Calculated properties

At the r2SCAN level, tetragonal pentamolybdenum trisilicide [I4/mcm] shows an energy of the cheapest swap of two unlike atoms of 2.45 eV. According to r2SCAN, antifluorite magnesium germanide [Fm$\bar{3}$m] has an energy of the cheapest swap of two unlike atoms of 4.65 eV. According to r2SCAN, tetragonal Hf$_{2}$Pt$_{3}$Zn [P4mm] has an energy of the cheapest swap of two unlike atoms of -0.48 eV. At the r²SCAN+rVV10 level, tetragonal Ag$_{2}$HgSiSe$_{4}$ [I$\bar{4}$2m] shows an energy of the cheapest swap of two unlike atoms of 0.12 eV.